Simulation summary

crystal & space group & functional & remark & E_mix (ref. Y2LuScO6 and La2LuScO6, both R3) [meV/atom] \\
\hline
LaYLuScO6 & R3 & PW91 & doubtful: it includes the strain energy of another functional's geometry & -10.07 \\